Relaxed structures from a DFT study of a Si vacancy near the interface of Si2N2O on Si(001)

They can include metastable forms and reference structures, such as a clean host or a free molecule. Learned potentials proposed many of the starting structures, and made any amorphous part.

A periodic cell (H8N50O25Si160, charge +2), relaxed in r2SCAN:
243
Lattice="11.5491 0 0 0 11.5491 0 -0.0578 0.2343 28.0609" pbc="T T T"
O 7.356 7.528 0.113
N 11.378 0.237 0.161
O 6.064 2.912 0.286
N 3.5 3.44 0.277
Si 6.741 11.017 0.391
Si 9.506 3.97 0.754
Si 5.869 7.585 0.83
Si 1.426 0.389 0.897
Si 1.359 7.815 0.89
Si 9.771 0.079 0.953
Si 10.485 7.838 0.978
Si 2.057 4.124 1.065
Si 4.893 3.457 1.283
Si 1.909 9.861 2.01
Si 9.641 5.921 2.096
Si 5.968 9.602 2.145
Si 9.522 2.074 2.183
Si 5.603 5.664 2.178
Si 9.794 9.694 2.254
Si 1.66 2.204 2.369
Si 1.93 6.047 2.35
Si 3.876 2.272 3.324
Si 7.655 5.859 3.431
Si 3.889 9.881 3.352
Si 11.492 5.838 3.599
Si 7.831 9.637 3.564
Si 0.128 9.796 3.613
Si 11.367 2.101 3.738
Si 3.843 6.048 3.665
Si 7.893 2.001 3.781
Si 3.928 0.279 4.71
Si 3.804 4.038 4.892
Si 7.655 4.007 4.911
Si 7.693 7.733 4.919
Si 0.006 7.822 4.918
Si 3.893 8.01 4.891
Si 7.706 11.57 4.943
Si -0.002 0.137 4.988
Si 11.463 4.009 5.041
Si 5.748 0.145 6.238
Si 2.015 0.199 6.199
Si 1.912 3.982 6.283
Si 5.724 4.003 6.262
Si 9.623 7.797 6.292
Si 1.95 7.863 6.255
Si 5.776 7.867 6.293
Si 9.641 0.1 6.351
Si 9.556 3.981 6.36
Si 1.935 2.066 7.63
Si 5.766 2.073 7.61
Si 1.94 5.91 7.612
Si 5.741 5.908 7.64
Si 1.944 9.805 7.59
Si 5.759 9.793 7.643
Si 9.582 2.043 7.678
Si 9.584 5.901 7.698
Si 9.586 9.719 7.682
Si 0.001 2.045 8.991
Si 3.851 2.071 8.991
Si 7.657 2.054 9.02
Si 0.018 5.853 8.98
Si 3.826 5.864 9.011
Si 7.65 5.887 9.034
Si 0.022 9.765 8.979
Si 3.837 9.771 9.006
Si 7.659 9.782 9.04
Si 0.011 7.788 10.298
Si 3.827 7.805 10.319
Si -0.009 0.138 10.357
Si 3.841 0.17 10.361
Si 7.662 0.163 10.408
Si 0.004 3.946 10.391
Si 3.822 3.949 10.413
Si 7.665 3.95 10.414
Si 7.645 7.823 10.35
Si 9.621 7.777 11.62
Si 9.621 0.139 11.721
Si 1.92 0.195 11.721
Si 1.922 7.794 11.681
Si 5.723 7.764 11.7
Si 5.73 0.162 11.772
Si 1.901 3.929 11.812
Si 5.738 3.913 11.792
Si 9.619 3.926 11.757
Si 9.625 9.69 12.946
Si 1.906 9.77 12.95
Si 9.581 5.897 13.042
Si 5.692 9.708 12.983
Si 5.75 5.849 13.107
Si 1.924 5.903 13.105
Si 9.661 2.01 13.173
Si 1.892 2.023 13.259
Si 5.722 2.038 13.255
Si 7.666 9.556 14.2
Si 3.774 9.71 14.338
Si 0.002 9.841 14.277
Si 11.496 6.01 14.38
Si 7.737 1.953 14.524
Si 3.855 5.822 14.502
Si 7.683 5.794 14.46
Si 3.791 2 14.707
Si -0.03 2.054 14.688
Si 7.654 11.377 15.588
Si 3.778 7.814 15.723
Si 7.591 7.76 15.729
Si -0.025 8.009 15.662
Si 0.003 4.202 15.836
Si 7.821 3.902 15.897
Si 3.789 11.451 15.909
Si 11.435 11.504 15.938
Si 3.812 4.017 16.075
Si 9.552 8.223 16.903
Si 5.839 10.69 16.886
Si 1.851 7.867 17.078
Si 5.648 8.173 17.076
Si 5.896 3.677 17.226
Si 9.361 11.115 17.16
Si 9.74 4.418 17.31
Si 1.805 4.643 17.314
Si 1.818 11.098 17.258
O 9.282 1.01 17.981
N 1.695 6.301 18.015
N 1.894 9.441 17.984
N 9.098 9.587 18.052
N 6.077 2.192 18.256
H 10.083 3.344 18.266
O 1.509 3.497 18.473
Si 9.765 6.573 18.451
O 5.328 7.271 18.456
N 1.929 0.644 18.606
N 6.309 4.693 18.629
Si 6.149 0.489 18.714
N 8.255 7.139 19.091
Si 1.735 2.196 19.404
Si 5.502 5.969 19.441
Si 8.846 1.451 19.466
Si 6.639 3.257 19.501
Si 8.301 8.834 19.479
N 11.026 7.037 19.619
N 4.863 11.189 19.603
Si 3.323 0.327 19.702
Si 1.122 6.548 19.666
Si 1.664 9.44 19.693
N 7.496 0.464 19.854
N 8.242 3.007 19.949
H 7.923 6.659 19.924
N 3.377 2.034 19.959
N 4.1 5.12 19.985
O 6.822 9.36 19.964
O 0.094 9.636 20.076
N 2.127 7.892 20.333
O 10.121 1.154 20.424
N 2.543 10.612 20.61
Si 4.114 3.4 20.65
Si 10.844 8.368 20.721
O 5.708 3.108 20.845
N 1.337 5.307 20.773
Si 5.506 9.978 20.756
N 0.809 2.481 20.916
O 6.244 6.427 20.882
N 9.229 8.766 20.941
Si 2.997 5.456 21.233
N 4.751 8.559 21.494
Si 7.488 0.314 21.565
Si 10.848 2.06 21.558
Si 8.436 3.258 21.659
O 10.047 3.486 21.77
Si 1.329 3.896 21.763
Si 3.084 8.105 21.808
N 3.049 3.86 21.868
N 6.028 11.108 21.988
H 7.696 4.431 22.103
Si 5.912 7.38 22.189
O 11.498 8.085 22.186
Si 2.417 10.748 22.279
N 8.698 10.945 22.316
N 8.04 1.752 22.457
N 3.07 6.556 22.515
Si 8.676 9.259 22.479
N 7.237 8.321 22.83
O 1.07 11.412 22.819
O 3.61 11.653 22.81
N 2.534 9.219 22.972
Si 5.146 0.285 23.226
N 10.753 1.412 23.183
Si 9.15 0.699 23.348
H 6.018 2.533 23.26
N 5.17 2 23.391
N 0.78 4.261 23.421
N 5.364 6.32 23.595
Si 11.04 7.996 23.735
H 6.963 8.516 23.794
Si 0.807 1.074 23.855
N 2.192 2.109 23.938
N 10.38 6.441 23.928
N 9.739 9.117 23.907
Si 3.736 5.947 24.001
O 7.746 5.597 24.163
Si 3.861 2.595 24.27
N 3.464 4.291 24.436
Si 11.264 5.08 24.404
Si 1.863 3.654 24.638
Si 2.122 9.319 24.616
N 0.827 8.149 24.823
N 5.458 11.336 24.831
Si 9.132 5.83 24.897
Si 6.354 5.889 24.904
H 1.649 10.627 24.948
N 8.573 11.565 24.865
N 9.882 4.287 25.065
H 5.222 10.4 25.138
Si 9.263 10.041 25.263
O 0.575 0.744 25.433
N 3.172 6.756 25.429
O 3.405 9.29 25.705
O 6.439 7.267 25.78
N 0.608 5.537 25.859
Si 1.475 6.964 25.877
Si 5.447 0.997 26.028
N 4.141 2.078 25.957
O 6.108 4.648 25.975
N 6.905 1.965 26.101
O 8.139 9.241 26.151
Si 8.293 0.986 26.268
N 1.608 3.238 26.317
O 8.902 6.688 26.266
O 10.462 10.501 26.273
N 9.804 1.74 26.378
Si 11.012 0.489 26.535
Si 9.735 3.428 26.503
Si 7.734 7.757 26.617
Si 3.512 7.951 26.631
Si 6.787 3.485 26.945
Si 2.947 2.473 27.111
Si 0.764 4.431 27.215
N 8.353 3.915 27.44
N 1.955 7.689 27.382
O 5.498 11.672 27.464
H 10.006 8.229 27.636
N 10.779 3.988 27.733
O 4.681 8.046 27.729
O 2.46 1.058 27.804
N 8.224 11.721 27.904

A periodic cell (H8N50O25Si160, charge +2), relaxed in r2SCAN:
243
Lattice="11.5491 0 0 0 11.5491 0 -0.0578 0.2343 28.0609" pbc="T T T"
O 7.356 7.56 0.11
N 11.322 0.271 0.177
N 3.682 3.195 0.289
Si 6.501 0.207 0.614
Si 5.392 3.229 0.658
Si 9.505 3.994 0.77
Si 1.38 0.303 0.877
Si 5.886 7.659 0.853
Si 1.383 7.762 0.901
Si 9.682 0.13 0.956
Si 2.273 4.005 1.05
Si 10.498 7.837 0.991
O 6.01 1.72 1.225
Si 1.9 9.807 2.041
Si 5.721 5.541 2.062
Si 9.672 5.92 2.118
Si 5.947 9.807 2.058
Si 9.531 2.098 2.221
Si 9.755 9.709 2.227
Si 1.639 2.136 2.34
Si 1.999 5.951 2.314
Si 3.911 9.802 3.35
Si 7.678 5.844 3.426
Si 7.774 9.636 3.522
Si 0.001 5.788 3.576
Si 3.94 5.934 3.574
Si 0.091 9.76 3.598
Si 3.441 2.043 3.793
Si 7.93 1.996 3.83
Si 11.351 2.067 3.762
Si 3.924 7.903 4.846
Si 3.855 0.055 4.893
Si 3.855 4.018 4.931
Si 7.667 4.01 4.925
Si 7.687 7.731 4.89
Si 0.019 7.777 4.898
Si 7.691 11.535 4.944
Si 11.529 0.085 5
Si 11.49 3.982 5.047
Si 1.972 7.792 6.224
Si 1.928 0.091 6.308
Si 5.758 0.089 6.289
Si 1.913 3.916 6.308
Si 5.761 3.954 6.299
Si 5.785 7.821 6.284
Si 9.623 7.761 6.264
Si 9.614 0.065 6.352
Si 9.568 3.945 6.36
Si 5.774 2.025 7.641
Si 1.954 5.874 7.621
Si 1.931 9.691 7.639
Si 1.938 2.009 7.666
Si 9.591 2.007 7.682
Si 5.749 5.878 7.65
Si 9.589 5.876 7.688
Si 5.769 9.729 7.665
Si 9.591 9.672 7.675
Si -0.006 2.009 9.008
Si 3.857 2.032 9.014
Si 7.67 2.019 9.035
Si 0.015 5.808 8.977
Si 3.835 5.827 9.022
Si 7.659 5.848 9.037
Si 0.002 9.701 9.002
Si 3.844 9.724 9.025
Si 7.671 9.733 9.047
Si 0.009 7.738 10.318
Si 3.831 7.765 10.336
Si -0.006 0.094 10.362
Si 3.844 0.13 10.374
Si 7.67 0.122 10.412
Si 0.003 3.914 10.4
Si 3.824 3.917 10.426
Si 7.67 3.918 10.423
Si 7.655 7.783 10.36
Si 9.618 7.734 11.638
Si 9.624 0.107 11.728
Si 1.92 0.166 11.727
Si 5.731 7.728 11.712
Si 1.923 7.76 11.693
Si 5.737 0.132 11.778
Si 1.9 3.904 11.819
Si 5.741 3.887 11.801
Si 9.621 3.901 11.767
Si 1.904 9.743 12.952
Si 5.695 9.679 12.988
Si 9.629 9.66 12.952
Si 5.755 5.821 13.121
Si 1.923 5.875 13.117
Si 9.581 5.866 13.061
Si 9.663 1.985 13.177
Si 1.89 2 13.263
Si 5.724 2.012 13.259
Si 7.669 9.528 14.207
Si 3.771 9.693 14.341
Si 0.004 9.825 14.285
Si 11.497 5.993 14.394
Si 7.739 1.937 14.528
Si 3.852 5.806 14.509
Si 7.685 5.771 14.476
Si -0.03 2.042 14.695
Si 3.789 1.987 14.709
Si 7.655 11.361 15.584
Si 7.592 7.741 15.74
Si 3.772 7.803 15.725
Si -0.028 7.996 15.67
Si 7.822 3.882 15.91
Si -0.003 4.191 15.851
Si 3.789 11.44 15.907
Si 11.433 11.495 15.939
Si 3.801 4.006 16.08
Si 9.551 8.216 16.913
Si 5.839 10.685 16.884
Si 1.847 7.865 17.089
Si 5.643 8.17 17.073
Si 5.885 3.673 17.221
Si 9.36 11.111 17.165
Si 9.737 4.412 17.33
Si 1.795 4.646 17.329
Si 1.815 11.1 17.263
O 9.274 1.01 17.977
N 1.681 6.304 18.027
N 1.89 9.443 17.984
N 9.096 9.585 18.051
N 6.065 2.193 18.249
H 10.093 3.339 18.281
O 5.311 7.271 18.445
O 1.497 3.501 18.484
Si 9.759 6.575 18.471
N 1.919 0.654 18.603
N 6.292 4.697 18.617
Si 6.143 0.494 18.709
N 8.25 7.148 19.098
Si 1.719 2.201 19.418
Si 5.486 5.973 19.433
Si 8.837 1.459 19.463
Si 6.626 3.263 19.492
Si 8.293 8.844 19.484
N 11.012 7.049 19.639
N 4.845 11.194 19.574
Si 3.309 0.336 19.703
Si 1.106 6.556 19.683
Si 1.651 9.45 19.696
N 7.49 0.471 19.85
N 8.23 3.017 19.939
H 7.902 6.669 19.925
O 6.806 9.369 19.934
N 3.364 2.04 19.965
N 4.087 5.128 19.989
O 0.078 9.652 20.059
N 2.105 7.904 20.34
O 10.11 1.165 20.422
N 2.526 10.623 20.611
Si 4.103 3.407 20.657
Si 10.834 8.394 20.731
Si 5.492 9.991 20.731
O 5.698 3.12 20.834
N 1.321 5.31 20.779
N 0.793 2.488 20.925
O 6.243 6.451 20.855
N 9.218 8.798 20.947
Si 2.982 5.465 21.238
N 4.728 8.577 21.457
Si 7.476 0.332 21.566
Si 10.827 2.071 21.563
Si 8.417 3.276 21.653
O 10.029 3.501 21.762
Si 1.315 3.901 21.781
Si 3.07 8.12 21.812
N 3.036 3.87 21.871
N 6.007 11.126 21.951
H 7.679 4.452 22.09
Si 5.901 7.422 22.146
O 11.492 8.139 22.198
Si 2.4 10.765 22.285
N 8.679 10.976 22.343
N 8.016 1.776 22.455
N 3.046 6.569 22.515
Si 8.67 9.291 22.491
N 7.203 8.392 22.795
O 1.047 11.417 22.828
O 3.589 11.69 22.785
N 2.546 9.239 22.984
Si 5.132 0.31 23.188
N 10.729 1.432 23.187
N 5.139 2.028 23.33
H 6.006 2.544 23.296
Si 9.118 0.736 23.379
N 0.76 4.271 23.432
N 5.354 6.379 23.532
H 6.888 8.622 23.738
Si 11.056 8.048 23.757
Si 0.781 1.09 23.856
N 2.155 2.137 23.916
N 9.73 9.15 23.926
O 7.81 5.807 24.041
Si 3.742 5.962 23.992
N 10.435 6.486 23.968
Si 3.828 2.601 24.223
N 3.455 4.305 24.432
Si 11.267 5.096 24.433
Si 2.147 9.341 24.637
Si 1.851 3.679 24.66
Si 6.406 6.016 24.791
N 0.849 8.171 24.844
N 5.497 11.36 24.768
Si 9.145 5.91 24.891
N 8.555 11.622 24.906
H 1.678 10.657 24.954
N 9.851 4.351 25.089
H 5.419 10.4 25.075
Si 9.243 10.092 25.28
O 0.552 0.755 25.433
N 3.196 6.771 25.424
O 6.43 7.356 25.731
O 3.417 9.305 25.728
O 6.2 4.724 25.765
N 4.107 2.028 25.881
N 0.678 5.493 25.87
Si 1.499 6.959 25.875
Si 5.449 0.995 25.988
N 6.873 2.032 26.09
O 8.136 9.295 26.171
Si 8.26 1.048 26.34
N 1.628 3.192 26.334
O 8.869 6.729 26.271
O 10.441 10.537 26.297
N 9.797 1.791 26.37
Si 10.982 0.529 26.539
Si 9.726 3.472 26.522
Si 7.71 7.817 26.612
Si 3.532 7.957 26.638
Si 6.737 3.61 26.862
Si 2.949 2.348 27.076
Si 0.823 4.385 27.257
N 1.97 7.674 27.387
O 5.459 11.714 27.405
N 8.329 3.932 27.473
H 10.051 8.17 27.634
O 2.403 0.96 27.774
N 10.794 4.03 27.755
O 4.68 8.02 27.751
N 8.118 0.406 28.008

A periodic cell (H8N50O25Si160, charge +1, net moment 1 μB), relaxed in r2SCAN:
243
Lattice="11.5491 0 0 0 11.5491 0 -0.0578 0.2343 28.0609" pbc="T T T"
O 7.361 7.537 0.109
N 11.306 0.242 0.176
O 6.028 2.923 0.215
N 3.462 3.378 0.336
Si 6.706 11.011 0.395
Si 9.448 3.935 0.765
Si 5.879 7.584 0.84
Si 1.359 0.37 0.913
Si 1.355 7.801 0.914
Si 9.696 0.107 0.975
Si 10.476 7.832 0.999
Si 2.038 4.085 1.125
Si 4.9 3.436 1.269
Si 1.89 9.855 2.024
Si 9.639 5.901 2.1
Si 9.223 2.074 2.237
Si 5.637 5.654 2.166
Si 5.97 9.597 2.155
Si 1.39 2.2 2.343
Si 9.767 9.702 2.257
Si 1.945 6.03 2.374
Si 3.892 9.878 3.342
Si 4.83 2.255 3.405
Si 7.67 5.846 3.467
Si 11.495 5.827 3.606
Si 7.819 9.673 3.598
Si 0.105 9.806 3.619
Si 7.317 2.045 3.693
Si 11.12 2.107 3.702
Si 3.888 6.028 3.658
Si 3.987 0.296 4.665
Si 7.708 0.088 4.948
Si 3.995 4 4.865
Si 7.706 7.746 4.924
Si 0.009 7.822 4.914
Si 3.913 7.999 4.884
Si 11.528 0.168 4.969
Si 7.725 3.996 4.951
Si 11.493 3.982 5.027
Si 2.029 0.235 6.133
Si 2.003 3.92 6.184
Si 1.968 7.859 6.236
Si 5.765 0.128 6.254
Si 9.621 0.109 6.332
Si 5.821 4.065 6.325
Si 9.635 7.807 6.301
Si 5.794 7.879 6.303
Si 9.6 4.002 6.368
Si 1.99 5.869 7.545
Si 1.969 9.825 7.545
Si 1.975 2.064 7.612
Si 5.797 2.081 7.609
Si 9.616 2.049 7.672
Si 5.783 5.95 7.688
Si 9.624 5.908 7.705
Si 9.608 9.739 7.676
Si 5.774 9.794 7.665
Si 0.032 2.049 8.972
Si 3.88 2.076 8.984
Si 7.689 2.058 9.017
Si 0.071 5.851 8.953
Si 3.839 5.87 9.005
Si 0.049 9.772 8.957
Si 3.84 9.777 8.999
Si 7.687 9.786 9.044
Si 7.699 5.909 9.056
Si 0.025 0.143 10.344
Si 0.063 7.79 10.274
Si 3.833 7.81 10.315
Si 3.861 0.176 10.357
Si 7.689 0.17 10.408
Si 0.036 3.948 10.377
Si 3.843 3.953 10.408
Si 7.691 3.954 10.414
Si 7.681 7.837 10.368
Si 9.668 7.784 11.611
Si 9.652 0.144 11.714
Si 1.942 0.201 11.72
Si 9.65 3.931 11.749
Si 1.941 7.804 11.69
Si 5.737 7.77 11.691
Si 5.751 0.164 11.766
Si 1.922 3.935 11.81
Si 5.758 3.919 11.787
Si 9.659 9.694 12.942
Si 9.609 5.902 13.036
Si 5.712 9.71 12.98
Si 1.929 9.778 12.955
Si 1.943 5.908 13.106
Si 5.766 5.855 13.103
Si 9.685 2.015 13.169
Si 1.912 2.029 13.258
Si 5.741 2.042 13.25
Si 7.689 9.56 14.19
Si 3.794 9.718 14.342
Si 0.024 9.85 14.284
Si 11.515 6.014 14.384
Si 7.756 1.957 14.519
Si 3.872 5.826 14.503
Si 7.703 5.801 14.451
Si 3.809 2.004 14.706
Si -0.011 2.059 14.689
Si 7.672 11.379 15.585
Si 3.791 7.819 15.725
Si 7.609 7.766 15.724
Si -0.008 8.014 15.666
Si 0.017 4.205 15.841
Si 7.832 3.907 15.894
Si 3.806 11.456 15.914
Si 11.45 11.51 15.946
Si 3.824 4.022 16.077
Si 9.564 8.227 16.904
Si 5.857 10.693 16.885
Si 1.864 7.871 17.083
Si 5.662 8.173 17.075
Si 5.905 3.68 17.225
Si 9.371 11.118 17.163
Si 9.749 4.422 17.309
Si 1.816 4.645 17.32
Si 1.832 11.105 17.263
O 9.285 1.011 17.989
N 1.706 6.303 18.024
N 1.905 9.446 17.992
N 9.104 9.59 18.058
N 6.079 2.193 18.259
H 10.085 3.35 18.27
Si 9.771 6.575 18.449
O 1.519 3.501 18.484
O 5.336 7.271 18.457
N 1.936 0.65 18.615
N 6.311 4.693 18.635
Si 6.151 0.488 18.715
N 8.26 7.141 19.09
Si 1.74 2.2 19.415
Si 5.505 5.971 19.444
Si 8.847 1.452 19.473
Si 6.639 3.257 19.505
Si 8.305 8.836 19.48
N 11.03 7.036 19.624
N 4.863 11.19 19.606
Si 3.324 0.33 19.713
Si 1.126 6.547 19.672
Si 1.666 9.442 19.698
N 7.495 0.467 19.86
H 7.928 6.66 19.922
N 3.38 2.036 19.976
N 8.243 3.008 19.954
N 4.105 5.123 19.999
O 6.827 9.362 19.973
O 0.095 9.635 20.08
N 2.127 7.895 20.342
O 10.123 1.158 20.431
N 2.538 10.616 20.62
Si 4.118 3.403 20.666
Si 10.848 8.365 20.725
N 1.338 5.307 20.782
Si 5.506 9.981 20.76
N 0.811 2.485 20.929
O 5.712 3.108 20.852
O 6.25 6.434 20.883
N 9.232 8.762 20.943
Si 2.998 5.46 21.244
N 4.747 8.562 21.497
Si 7.482 0.317 21.57
Si 10.848 2.062 21.567
Si 8.434 3.257 21.665
O 10.045 3.486 21.779
Si 1.331 3.9 21.781
Si 3.081 8.109 21.819
N 3.051 3.865 21.881
N 6.022 11.113 21.995
H 7.695 4.43 22.108
Si 5.91 7.385 22.189
O 11.502 8.084 22.19
Si 2.41 10.753 22.29
N 8.698 10.946 22.309
N 8.034 1.753 22.463
N 3.06 6.561 22.526
Si 8.677 9.259 22.478
N 7.233 8.329 22.83
O 1.064 11.409 22.841
O 3.601 11.672 22.8
N 2.539 9.226 22.986
Si 5.135 0.291 23.232
N 10.746 1.41 23.191
H 6.012 2.533 23.319
Si 9.144 0.696 23.351
N 5.155 2.006 23.406
N 0.78 4.268 23.438
N 5.355 6.325 23.587
Si 11.042 7.994 23.74
H 6.957 8.531 23.792
Si 0.794 1.072 23.878
N 10.385 6.44 23.935
N 9.74 9.116 23.902
N 2.175 2.112 23.957
Si 3.728 5.947 24.012
O 7.751 5.617 24.143
Si 3.844 2.592 24.293
Si 11.264 5.082 24.424
N 3.453 4.29 24.452
Si 2.12 9.314 24.632
Si 1.851 3.657 24.668
N 0.828 8.141 24.832
N 5.428 11.328 24.836
Si 9.13 5.83 24.896
Si 6.355 5.892 24.884
N 8.555 11.552 24.855
H 1.643 10.622 24.968
N 9.878 4.287 25.066
H 5.169 10.396 25.136
Si 9.252 10.035 25.257
N 3.167 6.752 25.442
O 0.551 0.744 25.454
O 3.404 9.284 25.716
O 6.433 7.253 25.782
O 6.093 4.631 25.915
N 0.595 5.531 25.89
Si 1.469 6.957 25.898
Si 5.416 0.987 26.038
N 4.107 2.064 25.977
N 6.876 1.951 26.074
O 8.125 9.231 26.13
Si 8.262 0.973 26.257
N 1.591 3.239 26.343
O 8.899 6.688 26.263
O 10.448 10.495 26.265
N 9.768 1.736 26.36
Si 10.973 0.488 26.547
Si 9.714 3.424 26.503
Si 7.728 7.752 26.615
Si 3.508 7.946 26.649
Si 6.77 3.481 26.899
Si 2.913 2.447 27.144
Si 0.737 4.417 27.258
N 8.323 3.925 27.406
N 1.952 7.687 27.397
O 5.458 11.666 27.47
H 10.016 8.218 27.648
O 4.684 8.039 27.737
O 2.399 1.036 27.821
N 10.745 3.958 27.754
N 8.18 11.706 27.883

A periodic cell (H8N50O25Si160, charge +1, net moment 1 μB), relaxed in r2SCAN:
243
Lattice="11.5491 0 0 0 11.5491 0 -0.0578 0.2343 28.0609" pbc="T T T"
O 7.359 7.54 0.112
N 11.42 0.246 0.157
N 3.577 3.47 0.183
Si 9.547 3.957 0.841
Si 5.875 7.655 0.833
Si 6.745 11.542 0.798
Si 1.463 0.381 0.883
Si 1.373 7.812 0.904
Si 9.807 0.126 0.961
Si 5.131 3.51 0.962
Si 2.148 4.115 1.036
Si 10.499 7.843 0.995
O 6.776 1.18 1.98
Si 1.957 9.851 2.022
Si 5.647 5.67 2.085
Si 9.666 5.924 2.126
Si 6 9.661 2.075
Si 9.698 2.07 2.264
Si 1.967 6.026 2.341
Si 9.804 9.707 2.253
Si 1.789 2.19 2.357
Si 3.986 2.259 3.244
Si 7.696 1.705 3.314
Si 3.964 9.856 3.338
Si 7.653 5.779 3.408
Si 7.822 9.557 3.548
Si 11.532 5.817 3.597
Si 3.901 5.997 3.622
Si 0.153 9.783 3.596
Si 11.506 2.088 3.731
Si 3.974 0.272 4.675
Si 7.591 3.772 4.681
Si 3.825 3.993 4.851
Si 7.716 7.653 4.891
Si 0.043 7.803 4.906
Si 3.927 7.973 4.854
Si 7.755 11.515 4.882
Si 0.062 0.116 4.987
Si 11.498 3.99 5.043
Si 5.8 0.103 6.186
Si 2.071 0.169 6.182
Si 5.764 3.942 6.18
Si 9.482 3.875 6.203
Si 1.994 7.83 6.232
Si 9.652 0.06 6.283
Si 1.944 3.956 6.265
Si 9.643 7.743 6.26
Si 5.805 7.824 6.265
Si 1.967 2.037 7.614
Si 5.792 2.033 7.567
Si 9.605 2.001 7.62
Si 5.771 5.85 7.584
Si 9.586 5.799 7.601
Si 1.967 5.884 7.598
Si 9.622 9.685 7.635
Si 1.986 9.775 7.571
Si 5.79 9.761 7.607
Si 0.013 2.019 8.948
Si 0.012 5.802 8.924
Si 0.044 9.725 8.944
Si 3.887 2.041 8.965
Si 7.685 2.023 8.979
Si 3.864 5.827 8.98
Si 7.676 5.844 8.983
Si 3.876 9.738 8.985
Si 7.694 9.749 9
Si 0.008 0.109 10.32
Si 3.862 0.141 10.339
Si 0.025 7.745 10.254
Si 3.856 7.773 10.295
Si 7.673 7.787 10.309
Si 7.684 0.133 10.374
Si 0.02 3.913 10.36
Si 3.844 3.919 10.391
Si 7.686 3.919 10.382
Si 1.934 7.763 11.648
Si 9.642 7.752 11.596
Si 9.641 0.118 11.697
Si 1.934 0.173 11.695
Si 9.639 3.907 11.734
Si 5.752 7.737 11.676
Si 5.753 0.138 11.75
Si 1.915 3.91 11.787
Si 5.76 3.893 11.771
Si 1.913 9.746 12.923
Si 9.637 9.668 12.925
Si 9.595 5.878 13.028
Si 5.709 9.685 12.965
Si 5.768 5.83 13.093
Si 1.937 5.885 13.086
Si 1.903 2.006 13.237
Si 5.736 2.018 13.235
Si 9.671 1.994 13.154
Si 7.682 9.543 14.196
Si 3.779 9.699 14.323
Si 0.014 9.834 14.271
Si 11.511 6.004 14.375
Si 7.749 1.945 14.516
Si 3.864 5.815 14.491
Si 7.698 5.782 14.453
Si 3.8 1.993 14.694
Si -0.018 2.05 14.678
Si 7.654 11.371 15.582
Si 7.593 7.749 15.726
Si 3.778 7.809 15.717
Si -0.028 8.007 15.664
Si 0.005 4.201 15.838
Si 7.825 3.894 15.898
Si 3.797 11.443 15.899
Si 11.439 11.504 15.934
Si 3.816 4.014 16.068
Si 9.546 8.226 16.912
Si 5.845 10.693 16.899
Si 1.852 7.874 17.09
Si 5.647 8.17 17.077
Si 5.897 3.673 17.233
Si 9.356 11.118 17.171
Si 9.741 4.426 17.319
Si 1.807 4.648 17.325
Si 1.824 11.103 17.271
O 9.256 1.003 18.001
N 1.689 6.309 18.024
N 1.899 9.449 17.999
N 9.087 9.593 18.057
N 6.075 2.192 18.266
H 10.086 3.351 18.273
O 1.517 3.497 18.478
Si 9.759 6.589 18.474
O 5.324 7.27 18.454
N 1.935 0.647 18.62
N 6.304 4.697 18.631
Si 6.15 0.491 18.74
N 8.252 7.159 19.116
Si 1.732 2.203 19.424
Si 5.494 5.973 19.449
Si 8.834 1.45 19.493
Si 6.634 3.263 19.51
Si 8.292 8.856 19.504
N 11.022 7.068 19.631
N 4.869 11.201 19.629
Si 3.327 0.337 19.725
Si 1.114 6.566 19.681
Si 1.675 9.458 19.718
N 7.482 0.473 19.894
H 7.911 6.677 19.945
N 3.373 2.04 19.981
N 8.237 3.014 19.957
N 4.091 5.124 19.989
O 6.812 9.375 19.991
O 0.105 9.659 20.091
N 2.126 7.903 20.341
O 10.116 1.157 20.436
N 2.562 10.626 20.643
Si 4.108 3.408 20.672
Si 10.841 8.399 20.741
N 1.322 5.319 20.777
Si 5.502 9.998 20.803
N 0.795 2.496 20.921
O 5.704 3.124 20.852
O 6.231 6.444 20.884
N 9.23 8.819 20.954
Si 2.985 5.465 21.236
N 4.74 8.575 21.516
Si 7.466 0.342 21.614
Si 10.837 2.066 21.573
Si 8.428 3.28 21.671
O 10.041 3.499 21.77
Si 1.309 3.911 21.78
Si 3.074 8.111 21.828
N 3.029 3.873 21.87
N 6.011 11.121 22.048
H 7.698 4.465 22.095
Si 5.906 7.396 22.202
O 11.477 8.102 22.206
Si 2.426 10.753 22.321
N 8.681 10.982 22.365
N 8.027 1.787 22.483
N 3.063 6.559 22.517
Si 8.672 9.293 22.506
N 7.236 8.34 22.83
O 1.075 11.454 22.799
N 2.49 9.208 22.98
O 3.621 11.583 22.961
N 10.744 1.432 23.197
Si 5.161 0.278 23.341
H 6.026 2.505 23.348
Si 9.131 0.742 23.404
N 5.15 2 23.374
N 0.752 4.271 23.433
N 5.355 6.35 23.596
Si 11.02 8.013 23.762
H 6.99 8.485 23.81
Si 0.806 1.097 23.86
N 2.189 2.133 23.925
N 10.371 6.453 23.945
N 9.729 9.15 23.931
Si 3.732 5.96 24.01
O 7.74 5.661 24.14
Si 3.859 2.603 24.277
N 3.458 4.305 24.433
Si 11.238 5.085 24.437
Si 1.854 3.671 24.641
Si 2.094 9.322 24.632
N 0.807 8.151 24.846
Si 9.111 5.862 24.91
Si 6.36 5.954 24.909
H 1.597 10.629 24.93
N 8.559 11.633 24.924
N 5.516 11.395 24.97
N 9.84 4.319 25.111
Si 9.254 10.099 25.29
H 5.393 10.438 25.274
O 0.581 0.768 25.43
N 3.167 6.778 25.424
O 6.447 7.359 25.74
O 3.373 9.314 25.713
N 4.144 2.101 25.946
N 0.616 5.532 25.866
Si 1.471 6.966 25.889
O 6.136 4.738 25.993
Si 5.468 1.062 26.186
N 6.903 2.062 26.206
O 8.155 9.287 26.176
N 1.591 3.233 26.309
O 8.878 6.718 26.273
O 10.476 10.542 26.272
Si 8.285 1.036 26.386
N 9.816 1.786 26.401
Si 11.018 0.532 26.542
Si 9.693 3.465 26.563
Si 7.729 7.81 26.626
Si 3.508 7.971 26.635
Si 2.947 2.483 27.087
Si 6.704 3.587 27.082
Si 0.771 4.426 27.232
N 1.957 7.687 27.389
N 8.321 3.919 27.576
H 10.043 8.196 27.641
O 5.512 0.436 27.719
O 4.686 8.065 27.711
O 2.479 1.068 27.782
N 10.774 4.04 27.754
N 8.241 0.292 28.001
